Simulation summary

At the optB88-vdW level, a LiBiSeTe(1 0 0) slab (space group Pmn2₁, orthorhombic) (thickness t = 8.9 Å) shows an ionization potential of 5.02 eV.

According to LDA, CoNiSi₂ (space group Pmn2₁, orthorhombic) has a lattice constant a of 3.122 Å, a lattice constant b of 5.133 Å, a lattice constant c of 5.682 Å, a density of 6.340 g/cm³, a mean distance to the nearest neighbour of 2.239 Å and a shortest distance between two atoms of 2.226 Å.